DFT results

Bi2F7Rb [#166] was studied in DFT (r2SCAN), where its mass per unit volume equals 6.00 g/cc and its cohesive energy of the solid equals 3.82 eV per atom.

BeCu2Zn [#225] was studied in DFT (r2SCAN), where its magnetic moment per atom equals 0.00 μB per atom.